Computed values

[MACE-MPA-0 (machine-learned potential)] ScTaPd2Ga2 in Pmc2_1: volume = 17 Å³/atom